* orthorhombic LaY₃In₂ (space group Pmc2₁): PBEsol V/N 28.1 Å3/atom
* ZrCo4P2 (space group P42/mnm): PBEsol V/N 11.6 Å3/atom
* hexagonal Ca₂NCl (space group P6₃/mmc), neutral V_N, 32-atom cell: HSE06 (remark: doubtful) total spin moment per cell 0.500 μB, maximum spin magnetic moment on a single atom 0.022 μB
* rhombohedral Ba₃Y₄O₉ (space group R3), Ce_Y (site 3 of 4), 1 in 8: r2SCAN total spin moment per cell 1 μB, maximum spin magnetic moment on a single atom 0.786 μB